formula & symmetry & case & method & remark & result \\
\hline
tetragonal Pd$_2$Zn$_2$Zr & P4/mbm & - & DFT (PBEsol) & without LO-TO splitting & highest-frequency Γ mode without LO–TO splitting 271 cm⁻¹ \\
tetragonal Pd$_5$Ti$_3$ & P4/mmm & - & r2SCAN meta-GGA & - & density of electronic states g(E) within roughly 0.4 eV on either side of the Fermi level 0.698 states/eV per atom \\
orthorhombic AlCa$_2$Si (010) & Amm2 & 11.1 Å thin film & r2SCAN+D3(BJ)-ATM & - & density of electronic states g(E) within roughly 0.2 eV on either side of the Fermi level 0.389 states/eV per atom \\
monoclinic Bi$_2$Nb$_9$S$_{16}$ & Cm & middle impurity pair & rMS-RPBEl & doubtful: it includes the strain energy of another functional's geometry & E$_{int}$ of the pair (< 0 for attraction) 0.219 eV \\
monoclinic LaPRhRuSi & C2 & - & r2SCAN meta-GGA & - & V/N 17.3 Å³/atom \\
rhombohedral Cu$_3$Pd$_3$Pt & R$\bar{3}$ & - & r2SCAN meta-GGA & - & formation energy -0.10 eV/atom \\
tetragonal CuMo & P4/mmm & - & DFT-LDA & - & density of electronic states g(E) within roughly 0.2 eV on either side of the Fermi level 0.664 states/eV per atom; average v$_F$ 5.877 10⁵ m/s \\
orthorhombic Li$_2$SiO$_3$ (lithium metasilicate) & Cmc2$_1$ & point defect B$_\text{Si}$, 1/6 substitution & DFT (PBEsol) & - & total spin moment per cell 1 μB; max. atomic spin moment m$_s$ 0.301 μB \\
trigonal AgCo$_2$Cu$_3$ & P3m1 & - & r2SCAN+rVV10 & - & density of electronic states g(E) within roughly 0.4 eV on either side of the Fermi level 0.457 states/eV per atom; spin polarization near the Fermi level -37.34 %; max. atomic spin moment m$_s$ 1.931 μB \\
trigonal Ba$_3$Hf$_2$O$_9$Sc & P$\bar{3}$m1 & point defect Zr$_\text{Hf}$, 1/4 substitution & r2SCAN meta-GGA & - & density of electronic states g(E) within roughly 0.4 eV on either side of the Fermi level 0.616 states/eV per atom \\
orthorhombic InPt$_4$ (001) & Imma & 13.9 Å thin film & HSE06 hybrid DFT & - & computed electronic band gap 0.00 eV \\
tetragonal Cu$_2$GaTi$_3$ (110) & P4/mmm & 3.9 Å thin film & DFT-LDA & - & density of electronic states g(E) within roughly 0.2 eV on either side of the Fermi level 1.648 states/eV per atom \\
SrAgCrSe3 & P21/m & Br substituting for Se (next to 3 Ag and 1 Cr), 16.7% Br & r2SCAN meta-GGA & - & total spin moment per cell 7 μB; max. atomic spin moment m$_s$ 3.473 μB \\
BaRh2SnAs & I4mm & - & r2SCAN meta-GGA & - & density of electronic states g(E) within roughly 0.4 eV on either side of the Fermi level 0.469 states/eV per atom \\
lithium azide (LiN3) & C2/m & (010) surface, 8.2 Å film & PET-OMat-S (machine-learned potential) & - & surface formation energy 0.15 J m-2 \\
monoclinic Hf$_3$Se$_6$Te$_2$V & Pm & - & rVV10 & - & density of electronic states g(E) within roughly 0.4 eV on either side of the Fermi level 0.415 states/eV per atom; spin polarization near the Fermi level 60.76 %; Voigt–Reuss–Hill shear modulus 19.65 GPa; Young's modulus (Voigt–Reuss–Hill average) 49.36 GPa; max. atomic spin moment m$_s$ 1.479 μB; Poisson's ratio (Voigt–Reuss–Hill average) 0.256 \\
orthorhombic AlCrSe$_3$ & Cmc2$_1$ & two-dimensional structure, 1L & rVV10 & - & formation energy -0.60 eV/atom \\
orthorhombic ordered In$_{0.5}$Al$_{0.5}$As$_{0.75}$Sb$_{0.25}$ & Pmm2 & point defect Se$_\text{As}$ (site 3 of 3), 1/12 substitution & HSE06 hybrid DFT & - & computed widest band gap in the vicinity of the Fermi level 0.764 eV; computed gap between the highest occupied and lowest unoccupied levels 0.000 eV \\
Mg3RhAl3Si2 & P31m & neutral Mg-on-Al antisite, 54-atom cell & DFT (PBEsol) & - & density of electronic states g(E) within roughly 0.4 eV on either side of the Fermi level 0.330 states/eV per atom \\
NbVMoSi & Ama2 & - & DFT (PBEsol) & - & V/N 14.4 Å³/atom \\
rhombohedral Li$_7$NbO$_6$ & R3 & neutral point defect V$_\text{Li}$ (site 3 of 3), supercell of 28 atoms & r2SCAN meta-GGA & - & total spin moment per cell 1 μB; max. atomic spin moment m$_s$ 0.257 μB \\
hexagonal Co$_3$Cu$_2$Y & P6/mmm & neutral point defect V$_\text{Y}$, supercell of 36 atoms & r2SCAN meta-GGA & - & average outward movement of the atoms coordinating the defect site -0.059 Å; displacement d$_{max}$ of the most displaced host atom 0.246 Å \\
1T-titanium disulfide & P$\bar{3}$m1 & - & rVV10 & - & density of electronic states g(E) within roughly 0.4 eV on either side of the Fermi level 0.249 states/eV per atom \\
rhombohedral ordered Mg$_{0.5}$Cd$_{0.5}$Se$_{0.5}$Te$_{0.5}$ & R3m & point defect Zn$_\text{Cd}$, x_Zn = 6.25% & HSE06 hybrid DFT & - & a-axis length 4.426 Å; length of lattice vector c 21.71 Å; average nearest-neighbor distance at the 4-coordinate dopant site 2.604 Å; atomic volume change ΔΩ/Ω$_0$ -0.649 % \\
tetragonal Mn$_2$Si$_2$Y & I4/mmm & point defect Ga$_\text{Si}$, x_Ga = 5.56% & AM05 & - & density of electronic states g(E) within roughly 0.4 eV on either side of the Fermi level 0.655 states/eV per atom; spin polarization near the Fermi level -9.46 %; total spin moment per cell 31.4 μB; max. atomic spin moment m$_s$ 1.931 μB \\
rhombohedral ordered Mg$_{0.2}$Hg$_{0.4}$Zn$_{0.4}$Te (11$\bar{2}$0) & R3m & 4.5 Å thin film & PET-OMAD-S (machine-learned potential) & - & surface formation energy 0.21 J m-2 \\
β-molybdenum disilicide & P6$_2$22 & point defect Gd$_\text{Mo}$, 1/9 substitution & r2SCAN meta-GGA & - & ΔE$_{sub}$ 2.66 eV \\
tetragonal CuLa$_2$LiO$_2$S$_2$ & P$\bar{4}$m2 & - & HSE06 hybrid DFT & - & computed widest band gap in the vicinity of the Fermi level 3.368 eV; computed gap between the highest occupied and lowest unoccupied levels 3.368 eV \\
tetragonal Mg$_4$Pt$_5$Y & P4/mmm & - & r2SCAN meta-GGA & - & computed electronic band gap 0.00 eV \\
monoclinic HfNb$_2$Se$_6$ & C2/m & - & HISS & - & computed electronic band gap 0.00 eV \\
tetragonal ordered RbNa$_{0.5}$Li$_{0.5}$Te & P$\bar{4}$m2 & - & DFT (PBEsol) & - & incompressibility 19 GPa \\
ε-nickel nitride & - & point defect Pt$_\text{Ni}$, 1/18 substitution & r2SCAN meta-GGA & - & density of electronic states g(E) within roughly 0.4 eV on either side of the Fermi level 0.650 states/eV per atom \\